Computed values

monoclinic HfO2 [#14], Ir substitutional on Hf, total magnetic moment 3 μB for q = +2 and 2 μB for q = +1, metastable configuration at q = +1 by HISS + one-dimensional multiphonon theory with HSE06 coupling (remark: the spin is unsure; the carrier changes its orbital on the way; the host also self-traps holes; such values missed their lab check badly, and real capture can be far faster) → direct multiphonon hole capture cross-section at 300 K, charge state +1 1.3e-18 cm²